Computed values

Pd2RhO4 [C2/m] by HSE06 => theoretical Eg 0.00 eV